{"compound": "Si at the Σ5 (001) twist grain boundary in fcc Cu", "system": "1 solute atom per 0.64 nm²", "method": "r²SCAN", "remark": "only its sign was checked against measurements", "Rice-Wang change in cleavage work per impurity atom (negative when embrittling), impurity at its minimum-energy site on either cleaved surface [eV]": -0.17, "ΔW_sep (solute at its lowest-energy fracture-surface site) [J/m^2]": -0.04}
{"compound": "non-crystalline InGaZnO₄", "system": "O atom (neighbours Ga at 1.83 Å (which has 4 O), Ga at 1.88 Å (4 O), Zn at 1.97 Å (4 O); 2.42 Å from the defect) at interstitial H (charge 0; as H on metal; nearest metals Zn at 1.7 Å, Zn at 2.7 Å, Zn at 2.8 Å, Ga at 2.9 Å and Zn at 3.0 Å)", "method": "HSE06 on r2SCAN geometries", "remark": "a learned potential made the glass; this form is never the stable one in HSE06", "l = 0 component of the spin population in the atom's PAW augmentation sphere [electrons]": 0.008, "atomic p spin population (PAW sphere) [electrons]": 0.075}
{"compound": "Ru(acac)(CO) adsorbed on Ru/Si-terminated CsCl-type RuSi(110)", "system": "acac: acetylacetonate", "method": "rev-vdW-DF2", "Ru–C bond length in the adsorbate [Å]": 1.99}
{"compound": "amorphous Al2O3 with 7.2 F per nm²", "system": "In atom (bonded to 3 C, and to F of the surface) of intact adsorbed InMe3, coverage 0.90 per nm²", "method": "r2SCAN on r2SCAN+rVV10 geometries", "remark": "one small patch, and a learned potential made the glass; the surface is metastable, as it has a lower form; at best metastable, as a reacted form is lower; a bond of the surface opens", "ground-state Bader charge of In [e]": 1.34, "Bader charge on In in the core-hole state, including the charge of the hole [e]": 1.73, "Bader electrons gained by the adsorbate upon core-hole creation (overestimates the charge transfer)": 0.10}
{"compound": "amorphous In-Ga-Zn oxide (In:Ga:Zn = 2:2:1)", "system": "In atom (with a share of the trapped electrons; neighbours O at 2.11, 2.16 and 2.34 Å; nearest metal Ga at 2.65 Å; 2.75 Å from the defect) at interstitial H (charge -1; as a hydroxyl; nearest metals Ga at 2.3 Å, In at 2.5 Å, In at 2.7 Å, In at 2.9 Å and Zn at 3.2 Å)", "method": "HSE06 ΔSCF on r2SCAN geometries", "remark": "not checked against measurements; a learned potential made the glass; metals trap two of the electrons, and in HSE06 such forms are almost never as stable as charge +1; without the cell's charged background, about 0.2 eV higher per unit of positive charge", "In 3d chemical shift in binding energy, referenced to the average of all In sites in the defect-free film [eV]": 0.03}
{"compound": "Al_Rh at the asymmetric Σ75 (3 4̄ 0)/(2 1̄1 10) GB (θ = 52.2°) in CsCl-structured RhAl", "system": "areal antisite concentration of 3.01 nm⁻², lowest-energy geometry obtained", "method": "PBEsol + Landauer transport", "remark": "the same calculation in r2SCAN missed its lab check on pure metals' clean boundaries; may not be converged", "RA [fΩ m²]": 4.63, "average reflection probability R for electrons incident from the (3 4̄ 0) grain [%]": 66.5, "average reflection probability R for electrons incident from the (2 1̄1 10) grain [%]": 66.4, "specific Landauer conductance (per unit area) [×10¹⁵ S/m²]": 0.1435}
{"compound": "rupture of the Si–O bond of Si(OH)F₂-OSiH₃ (a molecular model of SiO₂) by F⁻-assisted water attack in aqueous medium", "system": "extra explicit waters: 3, etchant: 1 M, mechanism: associative", "method": "PBE0-D3(BJ)/SMD//B3LYP-D4", "remark": "this method missed its lab check", "overall free-energy barrier ΔG‡ (25 °C, largest climb from the reactants or any earlier minimum, even an off-pathway one) [kJ/mol]": 56.0, "decadic logarithm of the Eyring–Polanyi rate per bond in s⁻¹ at 25 °C with etchant at 1 mol dm⁻³": 3.0}
{"compound": "SrHfO₃ with the perovskite structure", "system": "(001) epitaxial film at a biaxial misfit strain of -1%, P21/m phase", "method": "HSE06 on r2SCAN+rVV10 geometries", "remark": "not checked against measurements", "theoretical VBM–CBM gap [eV]": 5.89}